{"compound": "Sr2La3NpN6", "space_group": "C2/m", "method": "r2SCAN meta-GGA", "⟨q_Bader⟩(Sr) [e]": 1.45, "⟨q_Bader⟩(La) [e]": 1.76, "⟨q_Bader⟩(Np) [e]": 2.17, "⟨q_Bader⟩(N) [e]": -1.73}
{"compound": "Br₉CaRb₃Sn₂", "space_group": "P3̄m1, #164", "method": "r²SCAN+rVV10", "⟨q_Bader⟩(Rb) [e]": 0.91, "⟨q_Bader⟩(Ca) [e]": 1.53, "⟨q_Bader⟩(Sn) [e]": 1.21, "⟨q_Bader⟩(Br) [e]": -0.74}